Calculated properties

We ran r²SCAN+D3(BJ) on BaGaAlSeS3 (space group Aem2) (remark: doubtful: it includes the strain energy of another functional's geometry) and found that its mixing energy relative to BaGaAlS4 and BaGaAlSe4 in the P4/nbm structure is 4.676 meV/atom.

When Rh2LaSrN2 (space group P-4m2, no. 115) is calculated with r²SCAN+D3(BJ)-ATM+SOC, the mean density of states in a window of roughly ±0.4 eV centred on E_F is 0.368 states/eV per atom.

When the Ti4SiBi2 (101) surface (space group I4/mcm, no. 140) (11.1 Å film) is calculated with r²SCAN, the vacuum work function is 3.78 eV.

We ran r²SCAN on Al at the Fe position (next to 3 Co, 10 Fe and 1 Ge) in CoFe6Ge (space group R-3m, no. 166) (1 in 24) and found that its mean density of states in a window of roughly ±0.4 eV centred on E_F is 0.475 states/eV per atom, its spin polarization near the Fermi level is -27.91 %, its total spin magnetic moment of the cell is 67.46 Bohr magnetons and its highest spin moment of any atom is 2.950 Bohr magnetons.